{"formula": "TeSe2", "sg": "C2/m, no. 12", "xc": "r2SCAN+D3(BJ)", "volume per atom [A^3/atom]": 28.2}